When a defect pair of oxygen incorporated on the nitrogen sublattice and silicon incorporated on the boron sublattice (ON–SiB) in cubic BN (charge +1, spin 1/2, about Cs symmetry, nucleus: N with 4 B at 1.51 to 1.57 Å, 1.51 Å from the atom with the most spin, mean of 2 alike) is calculated with hybrid DFT (HSE06) (remark: this charge is never the stable one), the isotropic ¹⁴N hfcc is 5.88 MHz, the dipolar hyperfine coupling T of ¹⁴N (A∥ = A_iso + 2T) is 1.76 MHz, the ¹⁴N nuclear quadrupole coupling constant is 0.29 MHz, the EFG asymmetry (Vxx − Vyy)/Vzz is 0.24, the net unpaired spin inside the atomic Voronoi polyhedron is 0.034 electrons and the net s-electron spin within the atom's projector augmented-wave sphere is 0.002 electrons.
We ran DD-r2SCAN on molybdenum incorporated on the titanium sublattice (MoTi) in rutile (TiO2) (net spin 1 μB at charge +1 and 2 μB at charge 0) (remark: depends on the cell's size; such values missed their lab check) and found that its E_rel (q = +1, from the q = 0 geometry) is 0.88 eV, its S (q = +1, from the q = 0 geometry) is 25, its effective phonon energy ħΩ in charge state +1, along the +1/0 configuration coordinate is 28 meV, its E_rel (q = 0, from the q = +1 geometry) is 0.83 eV, its S (q = 0, from the q = +1 geometry) is 26 and its effective phonon energy ħΩ in charge state 0, along the +1/0 configuration coordinate is 25 meV.
We ran RPBE//rev-vdW-DF2 on the cyclic fragment cyclo[CH2CH2CH2CHCH] adsorbed at the Al/Cu-terminated (001) facet of η2-CuAl, with b < c < a (remark: the same calculation in rev-vdW-DF2 missed its lab check) and found that its adsorption energy, with more negative values meaning stronger binding is -0.38 eV and its formation energy with CH4(g) and H2(g) as reference states is 4.99 eV.
We ran DFT (r2SCAN) on a Zn atom (bonded to 5 O; 2.77 Å from the defect) at interstitial H (charge -1; as a hydroxyl; nearest metals Zn at 2.5 Å, Ga at 2.5 Å, Zn at 2.6 Å, Ga at 2.7 Å and Zn at 2.8 Å) in amorphous In-Ga-Zn oxide (In:Ga:Zn = 1:1:2) (remark: such values missed their lab check; a learned potential made the glass; metals trap two of the electrons, and in HSE06 such forms are almost never as stable as charge +1; includes a lasting rearrangement of the glass) and found that its QCC C_Q for Zn-67 is 22.1 MHz and its electric-field-gradient (EFG) asymmetry η is 0.64.
When gaseous In(O2CH)3 (name: tris(formato)indium) is calculated with binary-encounter-Bethe (BEB) theory on Hartree-Fock orbitals with an ωB97M-V threshold (remark: this method missed its lab check), the peak value of the total electron ionisation cross-section Q_ion is 16.6 Å².
We ran r2SCAN ΔSCF on HSE06 geometries on an Al atom (bonded to 1 H at 1.69 Å and 3 O at 1.77 to 1.78 Å; bonded to the added H; 0.5 Å into the amorphous Al2O3 from the interface) at an O vacancy with added 2 H (charge +2; 0.6 Å into the amorphous Al2O3 from the interface) in a stack of amorphous Al2O3 on the (-201) surface of β-Ga2O3 (remark: atoms' shifts narrowly missed their lab check; one small model of the interface; the glass has partly ordered; atoms move off their sites; the frozen core made Al's shifts 12% off in test molecules) and found that its Al 2p chemical shift relative to the same atom in the absence of the defect is 0.38 eV.
We ran HSE06 ΔSCF on r2SCAN+rVV10 geometries on a Si atom (in C2H8NSi; bonded to 2 H and N, and to O of the surface) of reacted SiH3(NMe2) (split into C2H8NSi (on O) and H (on Si)) on dehydrated a-SiO2 (strained, exposed Si sites, 1.4 free OH nm⁻²) (coverage 0.69 per nm²) (remark: not checked against measurements; one small patch, and a learned potential made the glass; the surface is metastable, as it has a lower form; other products may be lower) and found that its core-level Si 2p3/2 binding-energy shift (relative to Si bonded to 3 H and N in gaseous SiH3(NMe2)) is 0.61 eV.
We ran r2SCAN ΔSCF on r2SCAN+rVV10 geometries on a Ga atom (in CH4GaO; bonded to O and C, and to 2 O of the surface) of the adsorbed product of the step O-GaMe2* + H2O → O-GaMe(OH)* + CH4 (earlier: GaMe3 binds at O-H and loses Me as CH4) on hydroxylated wurtzite ZnO(0001), with 5.6 bridging OH per nm² (coverage 0.92 per nm²) (remark: its lab check passed, but had no case like this; the slab has an unscreened polarization field; the slab's own field lowers the top's lines by roughly 0.2 eV against the substrate's; its calibration, in a metal, may not carry over; the product may have lower forms) and found that its Ga 2p3/2 binding energy (referenced to the vacuum level of the adsorbate-free surface, calibrated to one measured line) is 1120.28 eV.
We ran DFT (r2SCAN) on Na on Zr's site in ZrSi2 (Cmcm) (rich limits set by the pure elements or spontaneous vacancies, ignoring other compounds) (remark: not checked against measurements) and found that its Na impurity formation energy in the Zr-rich limit, referenced to bulk Na is 2.90 eV and its Na impurity formation energy in the Si-rich limit, referenced to bulk Na is 1.32 eV.
We ran hybrid DFT (HSE06) on a defect pair of niobium incorporated on the zirconium sublattice and yttrium incorporated on the zirconium sublattice (NbZr–YZr) in monoclinic ZrO2 (charge -1, spin 1/2, about C1 symmetry, nucleus: Nb with 7 O at 2.01 to 2.28 Å, part of the defect and with the most spin) and found that its net unpaired spin inside the atomic Voronoi polyhedron is 0.759 electrons, its net s-electron spin within the atom's projector augmented-wave sphere is 0.005 electrons, its Np↑ − Np↓ in the atom's PAW sphere is 0.007 electrons and its d contribution to the site's PAW-sphere spin magnetisation is 0.742 electrons.
When the band of the twist of CH2 bonded to C and N (mixed with the rock of CH3 bonded to C; one mode per cell) at the reacting site after the step N-Hf(NH2)(NEtMe)2* + NH3 → N-Hf(NH2)2(NEtMe)* + HNEtMe (earlier: Hf(NEtMe)4 binds at N-H and loses NEtMe as HNEtMe, then NH3 replaces the grafted group's NEtMe with NH2, releasing HNEtMe) on β-Si3N4(0001) covered with NH2 (6.0 nm⁻²) and NH (6.0 nm⁻²) (1.5 nm² cell) is calculated with DFT (PBEsol) (remark: not checked against measurements; the product may have lower forms), the IR intensity per cell from the dynamic dipole normal to the surface is 0.1 km/mol.
When a defect pair of nitrogen incorporated on the oxygen sublattice and an interstitial hydrogen atom (N_O–H_i) in ferroelectric orthorhombic HfO2 (charge -1, spin 1/2, on the O site with 3 Hf at a mean 2.10 Å, about C1 symmetry, nucleus: Hf with 7 O at 2.06 to 2.22 Å, 3.54 Å from the atom with the most spin) is calculated with r2SCAN on HSE06 geometries (remark: this charge is never the stable one; the electron may be partly the host's own), the net unpaired spin inside the atomic Voronoi polyhedron is 0.025 electrons.
We ran PBEsol + non-self-consistent spin-orbit coupling on rescaled r2SCAN geometries on an unsupported nanowire of diameter 0.45 nm with its axis along [0001], made of hexagonal Al3Ir (P63/mmc, hexagonal) (8 atoms per repeat, as Al6Ir2, 300 K, current along the wire) (remark: not checked against measurements; partly reconstructed from the ideal cut; run without spin, though it may be magnetic) and found that its ballistic conductance at E − EF = -0.2 eV is 1.98 G₀, its ballistic conductance at E − EF = -0.1 eV is 2.02 G₀, its ballistic conductance at E − EF = +0.1 eV is 1.36 G₀ and its ballistic conductance at E − EF = +0.2 eV is 2.31 G₀.
When the oxidation of the silicon model compound Si(SiH3)3–H at the Si–H bond with HO2⁻ in water (2 further explicit waters, etchant at 1 mol/L, multistep oxidation) is calculated with ωB97M-V/C-PCM//B3LYP-D4 (remark: this method missed its lab check; probably too high, as this functional overestimates saddles with a long O-O bond), the Gibbs free energy change from the separate reactants to transition state 2 (O–H bond formation, Si–H and O–O bond rupture, H transfer) at 25 °C is 88.8 kJ mol⁻¹.
When rhodium incorporated on the hafnium sublattice (RhHf) in HfZrO4 (P21, monoclinic) (an ordered alloy) is calculated with r2SCAN with HSE06 band edges (remark: such peaks were too low in GaN), the PL band maximum ħω_max for radiative capture of a CBM electron in charge state 0 is 2.80 eV.
When a single palladium adatom at an A-type step, with its square microfacet, on Ti(0001) is calculated with transition-state theory on r2SCAN+rVV10 with PBEsol's prefactor (remark: this method missed its lab check on barriers; the prefactor is assumed, and may be tenfold off), the exchange rate per path for step descent at 25 °C is 3.2e+06 s⁻¹, the exchange rate per path for step descent at 100 °C is 4.7e+07 s⁻¹, the exchange rate per path for step descent at 250 °C is 1e+09 s⁻¹ and the exchange rate per path for step descent at 400 °C is 5.7e+09 s⁻¹.
We ran DFT (r2SCAN) on W substituting for Sc at the coincidence interface of Al3Sc(111) with N-terminated WC-type TaN(0001) (one solute atom per 0.87 nm², matched at 1:4 surface cells, rotated by 0°, TaN strained by -1.6% and -1.6%) (remark: not checked against measurements; an idealized interface, with no sites tried inside the TaN; the conductor would break within itself first; the fracture surfaces are metastable) and found that its surface segregation energy of a substitutional solute from bulk Al3Sc onto the Al3Sc fracture surface (< 0 when bound) is -1.19 eV.
When an O atom (of a hydroxyl; neighbours Zn at 2.04 Å (which has 4 O), Zn at 2.16 Å (6 O), Zn at 2.19 Å (4 O); H at 0.964 Å; 0.96 Å from the defect) at interstitial H (charge -1; as a hydroxyl; nearest metals Zn at 2.5 Å, Zn at 2.7 Å, Zn at 2.8 Å, Zn at 2.8 Å and Ga at 3.0 Å) in a-InGaZnO (In:Ga:Zn = 1:1:4) is calculated with HSE06 on r2SCAN geometries (remark: such values missed their lab check; a learned potential made the glass; metals trap two of the electrons, and in HSE06 such forms are almost never as stable as charge +1), the ¹⁷O QCC (C_Q) is -7.75 MHz and the electric-field-gradient (EFG) asymmetry η is 0.46.
We ran hybrid DFT (HSE06) on platinum incorporated on the calcium sublattice (PtCa) in cubic CaF2 (remark: this charge state isn't settled) and found that its distance between Pt and its nearest neighbor F in the +2 charge state is 1.94 Å, its off-center displacement of Pt (charge state +2) is 0.01 Å, its distance between Pt and its nearest neighbor F in the +1 charge state is 1.99 Å, its off-center displacement of Pt (charge state +1) is 0.00 Å, its distance between Pt and its nearest neighbor F in the 0 charge state is 1.96 Å and its off-center displacement of Pt (charge state 0) is 1.22 Å.
When Ag diffusion along the coincidence interface of Rh(111) with Ti-terminated TiN(111) (matched at 16:13 surface cells, rotated by 13.9°, TiN strained by -0.4% and -0.4%) is calculated with RPBE (remark: the same calculation in r2SCAN missed its lab check; an idealized interface; metastable, as the host can rebuild around the defect), the ΔE for moving the solute from its most stable bulk Rh site to the segregation site (negative = downhill) is -0.33 eV.
When a defect pair of nitrogen incorporated on the oxygen sublattice and an interstitial hydrogen atom (N_O–H_i) in hexagonal La2O3 (charge -1, spin 1/2, on the O site with 6 La at a mean 2.73 Å, about C3v symmetry, nucleus: La with 7 O at 2.33 to 2.75 Å, 5.87 Å from the atom with the most spin, mean of 3 alike) is calculated with r2SCAN on HSE06 geometries (remark: this charge is never the stable one), the net unpaired spin inside the atomic Voronoi polyhedron is 0.005 electrons.
When acid hydrolysis of the Ti–N bond by aqueous H3O⁺ in the TiF3-NH2 cluster model of an oxidized titanium nitride surface (3 further explicit waters, etchant at 1 mol/L, hydrolysis) is calculated with ωB97M-V/C-PCM//B3LYP-D4 (remark: this method missed its lab check; the metal has fewer neighbors than in many solids, so may react far more easily than its film; the metal may hold too few waters; ωB97M-V's barriers on metals are below measured ones), the free energy of activation ΔG_act (25 °C, max. rise from reactants or any prior minimum) is 67.2 kJ mol⁻¹ and the log10 of the per-bond transition state theory rate in s⁻¹ at 25 °C in 1 M etchant is 1.0.
We ran binary-encounter-Bethe (BEB) theory on G0W0 levels//ωB97X-D3(BJ) on gaseous W(CO)4(PMe3) (name: tetracarbonyl(trimethylphosphine)tungsten) (remark: not checked against measurements) and found that its electron-impact TICS at 8 eV is 0.421 Å², its electron-impact TICS at 10 eV is 1.80 Å², its electron-impact TICS at 12 eV is 3.25 Å², its electron-impact TICS at 15 eV is 5.80 Å², its electron-impact TICS at 20 eV is 12.6 Å² and its electron-impact TICS at 30 eV is 22.5 Å².
When layered hexagonal (held flat) Al0.75Sc0.25N with O on 6.25% of anion sites and compensating vacancies on 2.08% of cation sites (clamped to the wurtzite phase's (0001) plane at -2% biaxial strain, one quasi-random Al35Sc12N45O3 cell) is calculated with r2SCAN+rVV10, the effective coordination number of O is 2.2 and the average bond distance of O to its bonded neighbors is 1.801 Å.
We ran r2SCAN+rVV10 on a C atom (bonded to H, O and C, and to N of the surface) of intact adsorbed butanal on a-Si2N2O terminated by NH2 (1.7 nm⁻²), OH (3.4 nm⁻²) and NH (3.4 nm⁻²) (coverage 0.85 per nm²) (remark: one small patch, and a learned potential made the glass; the surface is metastable, as it has a lower form) and found that its carbon–hydrogen bond length is 1.10 Å, its carbon–oxygen bond length is 1.42 Å, its internuclear distance of the carbon-carbon bond is 1.51 Å, its C(adsorbate)-N(surface) bond distance is 1.47 Å and its Δz above the uppermost heavy atom of the adsorbate-free surface is 0.3 Å.
When a defect pair of lanthanum incorporated on the aluminum sublattice and yttrium incorporated on the aluminum sublattice (LaAl–YAl) in corundum (Al2O3) (charge -1, spin 1/2, about C1 symmetry, nucleus: Y with 7 O at 2.08 to 3.04 Å, part of the defect and with the most spin) is calculated with PBEsol on HSE06 geometries, the net unpaired spin inside the atomic Voronoi polyhedron is 0.248 electrons.
We ran ωB97M-V/SMD//B3LYP-D4 with no outer waters on [V(C2H6O7P2)(H2O)4]⁺ in aqueous solution (octahedral, triplet, ligand bound by 2 phosphoryl O, protonated at alcohol O and phosphoryl O ×2; ligand, in any protonation state: 1-hydroxyethane-1,1-diphosphonate) and found that its IAO-derived charge on the vanadium atom is 1.51 e, its intrinsic atomic orbital charge on the 1-hydroxyethane-1,1-diphosphonate ligand is -1.18 e, its mean q_IAO per H₂O ligand is 0.17 e, its intrinsic atomic orbital (IAO) charge of the most positive hydrogen is 0.451 e and its unpaired spin population on the V atom is 1.97.
We ran DFT (r2SCAN) on the recoil ejection of SiI from the surface of hydrogen-terminated silicon (100)-(2×1) with singly capped dimer atoms and 3.4 × 10¹⁴ cm⁻² of iodine in place of hydrogen (kick along the outward normal to the group SiI as a whole, which has 3 Si-Si bonds to the surface and whose Si lies 2.27 Å below the highest atom, 1.18 nm² cell at 0 K) (remark: this method missed its lab check on differences between elements' cohesive energies) and found that its frozen-geometry removal energy E_rem of neutral SiI is 6.42 eV.
We ran harmonic transition-state theory on rev-vdW-DF2 on the dissociation of HfI4* into HfI3* and I* on the Si-terminated HfSi(210) surface (lattice parameters b < c < a) (remark: this method missed its lab check on barriers) and found that its log10(kf/s⁻¹) at 200 °C is 10.5, its log10(kf/s⁻¹) at 300 °C is 10.8, its log10(kf/s⁻¹) at 400 °C is 11.0, its log10 kb (s⁻¹ per site, unit coverages) at 300 °C is 11.0 and its log10 of the reaction probability per incident gas molecule at 300 °C is 0.0.
We ran r2SCAN+rVV10 on a vacuum-separated ZrO2 (001) slab containing 6 cation planes and constructed from the non-centrosymmetric orthorhombic structure (space group Pca2_1) (polar axis c, 1×2 cell, with 2 × (OH⁻ added on the positive face and H⁺ added on the negative face), doped with 1 Nb for Zr and 1 N for O per 53 Å² cell, dopants in the outermost cation layer at the polarization's positive face) (remark: not checked against measurements; includes a lasting rearrangement of the host) and found that its ECN_av(Nb) is 4.4, its mean Nb–ligand bond length is 1.940 Å, its average Bader charge of Nb is 2.74 e, its mean number of cations bound to NH2 is 2, its mean bond length of NH2 is 2.27 Å and its mean Bader charge of NH2 is -0.56 e.
We ran LAK on r2SCAN geometries on an O atom (bonded to 1 Ga and 2 Zn; 3.01 Å from the defect) at interstitial H (charge -1; as a hydroxyl; nearest metals Zn at 2.4 Å, Zn at 2.5 Å, Zn at 2.6 Å, Zn at 2.6 Å and Ga at 3.2 Å) in a-Ga-Zn-O (cation ratio Ga:Zn = 1:2) (remark: such values missed their lab check; a learned potential made the glass; metals trap two of the electrons, and in HSE06 such forms are almost never as stable as charge +1; includes a lasting rearrangement of the glass) and found that its ¹⁷O QCC (C_Q) is 4.14 MHz.
We ran DFT (r2SCAN) on one added atom of aluminum in cubic PtAl (P213, cubic) (having taken the site of one Pt, which it pushed off) (remark: a host atom left its site as it relaxed) and found that its defect relaxation volume (216-site supercell) is 26.3 Å3 and its separation between the defect atom and its nearest Pt neighbour is 2.31 Å.